Simulation summary

When tetragonal Ba12Al2Zn in I4/m, #87 is calculated with PBEsol, the enthalpy of formation is -0.1 eV atom⁻¹.